tetragonal K2MgGeS4 (space group I-42m)
functional: DD-RSH-CAM
calculated energy gap: 5.19 eV

SrThCl6 (space group R-3)
functional: revTPSS
calculated energy gap: 4.96 eV